DFT results

HfCo6Ge4Si2 [P-6m2] (+1% biaxial strain in the (11-20) plane) was studied in r²SCAN, where its out-of-plane strain normal to (11-20) equals -0.625 %. Within GGA-PBE, chromium silicide (Cr2Si) [P-3m1, #164] ((11-20) plane strained biaxially by -2.4%) (remark: doubtful) is found to have an out-of-plane strain normal to (11-20) of 1.973 %. Within GGA-PBEsol, indium gallium aluminum nitride (InGaAl2N4) [P3m1, #156] ((11-20) plane strained biaxially by -1%) is found to have an out-of-plane strain normal to (11-20) of 0.736 %. Within GGA-PBEsol, Cr2O3 [R-3c] (+0.5% biaxial strain in the (11-20) plane) is found to have an out-of-plane strain normal to (11-20) of -0.533 %.